r²SCAN gives an O atom (bonded to 1 In and 2 Ga; to 1 In, 2 Ga and 1 Zn without the defect; 2.46 Å from the defect) at an O vacancy holding two H (charge +2; as one H on metal and a hydroxyl; the missing O was bonded to 1 In, 1 Ga and 1 Zn; nearest metals Ga at 1.8 Å, Zn at 2.1 Å, In at 2.1 Å, Ga at 3.0 Å and Zn at 3.6 Å) in amorphous In-Ga-Zn oxide (In:Ga:Zn = 2:1:1) (remark: not checked against measurements; a learned potential made the glass; includes a lasting rearrangement of the glass; without the cell's charged background, about 0.2 eV higher per unit of positive charge; with the core hole its sign may differ) an initial-state chemical shift of the O 1s binding energy from its mean in the defect-free film of 0.33 eV and an initial-state O 1s core-level binding energy shift relative to the same atom in the defect-free structure of 0.14 eV.
ωB97M-V//ωB97X-D3(BJ) gives gaseous NbBr3 (name: niobium tribromide) a Nb-centred 4d character of the orbital holding the additional electron in the structurally relaxed anion of 82 %, a Br-centred 4p character of the orbital holding the additional electron in the structurally relaxed anion of 14 %, a share of the attached electron's orbital in the relaxed anion not accounted for by the isolated atoms' occupied shells of 4 % and a root-mean-square radius of the excess electron's orbital at the optimized anion geometry of 1.6 angstrom.
ωB97M-V//PBE0-D3(BJ) gives the gas-phase reaction ZnCpMe → ZnMe + Cp (remark: not checked against measurements; unsure, as CCSD(T) disagrees) a reaction enthalpy for bond cleavage at 298 K of 303.6 kJ mol⁻¹, a reaction Gibbs energy, Δ_rG, at T = 298 K and p = 1 bar of 248 kJ mol⁻¹, a reaction Gibbs energy, Δ_rG, at T = 500 K and p = 1 bar of 209 kJ mol⁻¹ and a reaction Gibbs energy, Δ_rG, at T = 700 K and p = 1 bar of 170 kJ mol⁻¹.
binary-encounter-Bethe (BEB) theory on Hartree-Fock orbitals with an ωB97M-V threshold gives gaseous HfCpH2 (name: (cyclopentadienyl)dihydridohafnium) (remark: not checked against measurements; Hartree-Fock's electronic state may differ from DFT's) an electron-impact ionization rate constant (Maxwellian EEDF, T_e = 2 eV) of 1.2e-15 m³/s, an electron-impact ionization rate constant (Maxwellian EEDF, T_e = 3 eV) of 6.3e-15 m³/s, an electron-impact ionization rate constant (Maxwellian EEDF, T_e = 5 eV) of 3.1e-14 m³/s and an electron-impact ionization rate constant (Maxwellian EEDF, T_e = 10 eV) of 1.3e-13 m³/s.
RPBE//rev-vdW-DF2 predicts that the decomposition of adsorbed cyclo[C(CH2)CHCHCHCH] into the adsorbates cyclo[C(CH2)CCHCHCH] and H on ScSi(010) terminated by Sc and Si (unit cell with c < a < b) (remark: not checked against measurements) has an energy change of the surface reaction, each species adsorbed on its own of 0.64 eV.
r²SCAN gives H_i near the interfaces of the ZrO2/SiO2/Si(001) stack (6.5 Å into the Si from interface 1, the upper (001) face of Si against SiO2, bonded to 2 Si at charge +1, bonded to 1 Si at charge -1) (remark: one site in one model; shallow levels aren't counted; its depth differs with its charge) a stable defect charge at E_F − E_V = 0, with E_V that of Si of 1 e and a stable defect charge at the n-type limit of the Si gap (E_F = E_CBM) of -1 e.
r2SCAN+rVV10 gives wurtzite Al0.75Sc0.25N with compensating vacancies on 4.17% of the cation sites and compensating vacancies on 4.17% of the N sites (stress-free, one quasi-random Al34Sc12N46 cell, uniform polarization reversal through the layered hexagonal structure) a V_TS per cation of 21.55 Å^3, a c/a ratio at the transition state of 1.308 and a theoretical E_g (at the transition state) of 1.6 eV.
r²SCAN predicts that H trapped at a vacancy of N in Ti2CN (I41/amd) (H next to 6 Ti) (remark: not checked against measurements) has a binding energy of interstitial hydrogen to the vacancy excluding ZPE (positive for attraction) of 2.19 eV and an interstitial H–vacancy binding energy including zero-point energy (positive = attractive) of 2.35 eV.
HSE predicts that O interstitial in amorphous In-Ga-Zn-O (In:Ga:Zn = 5:1:6) (at a site where it rests at charge 0 as a peroxide ion, with O bonded to Zn at 1.97 Å, Zn at 1.99 Å, and O bonded to In at 2.15 Å, In at 2.24 Å) (remark: a learned potential made the glass; not checked against measurements, and a related check on crystals missed; a single hole may be bound too weakly; one site in one model) has a defect correlation energy U_eff of -0.91 eV.
rev-vdW-DF2 predicts that an adlayer of atomic Rh on Al/Rh-terminated RhAl(110) (1.01 nm² cell) (remark: not checked against measurements) has an integral formation energy per adsorbate at 1.0 nm⁻², Rh(s) reference of 1.04 eV and an integral formation energy per adsorbate at 15.8 nm⁻², Rh(s) reference of 0.24 eV.
LDA on rescaled PBEsol geometries predicts that a (331)-oriented surface of cobalt silicide CoSi2 (fluorite structure, unreconstructed, terrace ending in a whole Si-Co-Si layer, vicinal to (111), second lowest-energy edge termination in PBEsol at midway chemical potentials, whose least coordinated atom is Si with 4 neighbours, with 1 more Si atom per period than the crystal and its terraces would have) (remark: not checked against measurements) has a WF of 5.4 eV.
ωB97X-D3(BJ) predicts that the formation of PtHCl2I(CO)2 from PtCl2(CO)2 and HI by gas-phase oxidative addition has a first reactant's Hirshfeld charge on platinum of 0.33 e, a reacting I-H bond distance in reactant 2 of 1.61 angstrom, a Mayer bond order (MBO) of the reactive I–H bond in the second reactant of 0.99 and a Hirshfeld charge at the I center of the second reactant of -0.06 e.
r2SCAN+rVV10//rev-vdW-DF2 predicts that the dissociation of adsorbed Ni(CH2CHCH2) into adsorbed Ni(CH2CHCH) and H on the Al/Ni-terminated NiAl(110) surface (remark: the same calculation in rev-vdW-DF2 missed its lab check) has an activation energy from the adsorbed reactant of 1.19 eV.
r2SCAN+rVV10 gives H2S on hydroxylated m-ZrO2(-111) (2.3 terminal OH, 2.3 bridging OH, 2.3 H2O per nm²) (coverage 0.75 per nm², intact) (remark: not checked against measurements) a binding energy to the surface (negative if bound) of -0.68 eV.
transition-state theory on optB88-vdW//r2SCAN+rVV10 gives the reaction Si2Cl6 → Si2Cl5* + Cl* at a full inhibitor layer of butanethiol (bound by BuSH → C4H9S* + ½ H2; 6.1 per nm²) on bare Cu(111) (1.48 nm² cell, gas at 10 Pa) (remark: not checked against measurements; a surface atom is drawn up, over an unknown barrier; from a constrained structure, not a true saddle; its electronic state is in doubt; the final products' energy is unknown; with estimated vibrations) a log10 of the site-normalized net reaction rate in s⁻¹ at 250 °C, with competing channels neglected of -41.3, a log10 of the site-normalized net reaction rate in s⁻¹ at 400 °C, with competing channels neglected of -32.1 and a log10 of the site-normalized net reaction rate in s⁻¹ at 550 °C, with competing channels neglected of -26.2.
transition-state theory on optB88-vdW//r2SCAN+rVV10 predicts that the reaction O-H* + Ge2H6 → O-GeH3* + GeH4 on dried a-SiO2 with strained, exposed Si sites and 1.4 free OH/nm² (1.45 nm² cell, gas at 10 Pa) (remark: r2SCAN+rVV10 missed its lab check on sticking probabilities; one patch of a glass that a learned potential made; the slab has a lower form; with estimated vibrations) has a log10 of the site-normalized net reaction rate in s⁻¹ at 150 °C, with competing channels neglected of -18.6, a log10 of the site-normalized net reaction rate in s⁻¹ at 250 °C, with competing channels neglected of -15.2, a log10 of the site-normalized net reaction rate in s⁻¹ at 350 °C, with competing channels neglected of -12.8 and a log10 of the site-normalized net reaction rate in s⁻¹ at 450 °C, with competing channels neglected of -11.1.
optB88-vdW//rev-vdW-DF2 predicts that the reaction Ru(EtCp)* → Ru(cyclo[C(CHCH3)CHCHCHCH])* + H* on Ru(10-11) (remark: this method puts whole depositions too far uphill) has an energy change of the surface reaction, each species adsorbed on its own of -0.29 eV.
HSE06 on r2SCAN+rVV10 geometries gives wurtzite AlN with Ca on 8.33% of the cation sites and Hf on 8.33% of the cation sites ((0001) film at +3% biaxial strain, one quasi-random Al40Ca4Hf4N48 cell) (remark: this method missed its lab check) a theoretical E_g (counting any defect levels) of 3.7 eV.
ωB97M-V//ωB97X-D3(BJ) gives gaseous SiHClBr (name: bromochlorosilyl radical) a Si-centred 3p character of the orbital holding the additional electron in the structurally relaxed anion of 42 %, a Si-centred 3s character of the orbital holding the additional electron in the structurally relaxed anion of 24 %, a Br-centred 4p character of the orbital holding the additional electron in the structurally relaxed anion of 14 %, a Cl-centred 3p character of the orbital holding the additional electron in the structurally relaxed anion of 10 %, a H-centred 1s character of the orbital holding the additional electron in the structurally relaxed anion of 8 % and a root-mean-square radius of the excess electron's orbital at the optimized anion geometry of 1.9 angstrom.
r2SCAN+rVV10 predicts that one CO2 molecule in amorphous Si4O5N2 (at one cell's lowest site, centred 2.58 Å from the nearest atom of the undisturbed glass, closest contact C to O 2.68 Å, at rest) (remark: a learned potential made the glass; for the intact gas, which may also react with the glass) has a 7th highest harmonic normal-mode frequency of the gas species with the glass network fixed of 140 cm⁻¹, a 8th highest harmonic normal-mode frequency of the gas species with the glass network fixed of 100 cm⁻¹ and a 9th highest harmonic normal-mode frequency of the gas species with the glass network fixed of 90 cm⁻¹.
HSE06-D3(BJ)//r2SCAN+rVV10 gives tricarbonyl(cycloheptatriene)molybdenum adsorbed on a full inhibitor layer of acetic acid (bound by AcOH + NH2* → C2H3O2* + NH3; 4.3 per nm²) on NH2/NH-terminated amorphous Si3N4 (4.3 NH2/nm², 4.3 NH/nm²) (1.16 nm² cell) (remark: not checked against measurements; one patch of a glass that a learned potential made; the slab has a lower form) an adsorption energy of the intact molecule, negative when bound of -0.88 eV.
LC-ωPBE-D3(BJ)/SMD//B3LYP-D4 predicts that hydrolytic cleavage of the zirconium–oxygen bond of the ZrO2 model compound Zr(OH)3-OZr(OH)3 by H3O⁺ in aqueous acid (3 further explicit waters, etchant at 1 mol/L, hydrolysis) (remark: this method missed its lab check; the change with temperature is unreliable; the metal has fewer neighbors than in many solids, so may react far more easily than its film; the metal may hold too few waters; ωB97M-V's barriers on metals are below measured ones; forms with a further bridge, which can be much lower, were left out) has a common logarithm of the transition-state theory (TST) rate per bond per second in 1 molar etchant at 80 °C of 4.2 and a common logarithm of the transition-state theory (TST) rate per bond per second in 1 molar etchant at 160 °C of 5.6.
GGA-PBEsol predicts that orthorhombic Pca2₁ HfO2 ((101) film at -1% biaxial strain, uniform polarization reversal with oxygen crossing the cation planes, through Pbcm) (remark: the same calculation in r2SCAN+rVV10 missed its lab check; real films switch at far lower fields) has an E_c,int from the path's maximum slope, forward direction of 17.3 MV/cm and an intrinsic coercive field from the maximum slope of the switching path, backward of 17.3 MV/cm.
ωB97M-V//ωB97X-D3(BJ) gives gaseous HfEt (name: ethylhafnium) (remark: spin-contaminated) a Hf 5d character of the vertically ionized orbital of 85 %, a Hf 6s character of the vertically ionized orbital of 6 %, a vacated-MO fraction outside the free atoms' occupied AO shells (vertical ionization) of 9 % and a hole-orbital RMS radius (vertical ionisation) of 1.5 angstrom.
r²SCAN predicts that an extra Zn atom in silicon-rich hydrogenated amorphous silicon nitride (SiN:H) with 13% H (charge 0, mean over cells' lowest sites) (remark: the glass is a bond-switching model) has a total magnetisation of 0 Bohr magnetons.
r2SCAN+rVV10 gives WCl5 adsorbed on a full inhibitor layer of butanethiol (bound by BuSH → C4H9S* + ½ H2; 5.6 per nm²) on bare (100) face of TiN (1.78 nm² cell) (remark: the reference layer relaxed to a lower form) a minimum interatomic distance between Cl of the adsorbed molecule and H of the inhibitor layer of 2.85 angstrom, a z-position of the precursor W relative to the top heavy atom of the undisturbed layer of 3.6 angstrom and a net Bader charge on the adsorbed molecule of -0.34 e.
ωB97M-V/C-PCM//B3LYP-D4 predicts that Si-Si bond cleavage by aqueous HF in the SiH(GeH3)(SiH3)-SiH3 cluster model of SiGe (3 further explicit waters, etchant at 1 mol/L, associative path) (remark: this method missed its lab check) has a ΔG of the reactant complex vs. separated reactants (25 °C) of 43.5 kJ mol⁻¹, a ΔG_IM relative to the sum of the isolated reactants (adduct intermediate, T = 25 °C) of 97.4 kJ mol⁻¹, a ΔG(separated reactants → TS2) at 25 °C (H transfer with Si–Si bond breaking) of 130.5 kJ mol⁻¹ and a Gibbs free energy of the product complex relative to the separated reactants at 25 °C of -36.9 kJ mol⁻¹.
optB88-vdW on rev-vdW-DF2 geometries predicts that an ordered monolayer of the thiol C8H18S (R-SH → RS* + H*, R = octyl, H* on a surface anion) on clean anatase TiO2(101) surface (5.17 molecules per nm², 2 per cell) (remark: not checked against measurements; protons moved, so the layer isn't quite the equation's product) has a SAM formation energy per molecule vs the unfunctionalized surface and gas-phase precursor (negative if exothermic) of -1.68 eV.
optB88-vdW//rev-vdW-DF2 predicts that Ti(CH3C(CH2)CH3)(CH3)Cl2 adsorbed on Al-terminated γ-TiAl(110) (remark: the same calculation in rev-vdW-DF2 missed its lab check; some starts fell apart, so it may be short-lived) has an energy of formation from Ti(s), CH4(g), HCl(g) and H2(g) of -0.97 eV.
HSE06 on r2SCAN geometries gives an O atom (bonded to 3 In and 1 Zn; 3.33 Å from the defect) at an O vacancy (charge 0; the missing O was bonded to 3 In and 1 Ga; nearest metals In at 1.8 Å, In at 2.0 Å, In at 2.2 Å, Ga at 2.4 Å and Ga at 3.3 Å) in InGaZnO4 with an amorphous structure (remark: such values missed their lab check; a learned potential made the glass) a ¹⁷O QCC (C_Q) of -2.75 MHz.
DFT-LDA predicts that hexagonal wurtzite Al0.83Sc0.17N with compensating cation and N vacancies at sublattice site fractions of 2.08% and 2.08% respectively (stress-free, one quasi-random Al39Sc8N47 cell) (remark: the same calculation in r2SCAN+rVV10 missed its lab check) has a square of the thickness-mode electromechanical coupling factor k_t of 17.5 %.
r2SCAN-D4//ωB97X-D3(BJ) gives the gas-phase ion-pair formation e⁻ + Hguan → CH3CHNHC(N(CH3)2)NCH(CH3)2⁺ + CH3⁻ + e⁻ (parent molecule: N,N'-diisopropyl-N'',N''-dimethylguanidine) (remark: not checked against measurements) a thermochemical threshold at 0 K of 8.84 eV.